Simulation summary

Formula, System, Functional, Highest force resisting detachment of OH from the surface [eV/Å], Vertical displacement of OH at maximum force [Å], OH exit angle relative to the normal as it clears the surface [°], in-plane translational energy of OH on leaving the surface [eV], Internal (rotational + vibrational) kinetic energy of the ejected OH as it comes clear [eV], Total kinetic energy of the slab atoms at the moment the OH comes clear [eV]
"4H-SiC(0001), with one OH on each top Si atom", "recoil ejection of OH from the surface, one run with OH recoiling as a unit at an initial 6.957 eV along the outward normal, bound to the surface by 1 O–Si bond, its O starting 0.41 Å below the uppermost atom, 0.98 nm² supercell at 0 K", r2SCAN molecular dynamics, 4.24, 0.44, 12, 0.04, 0.01, 0.29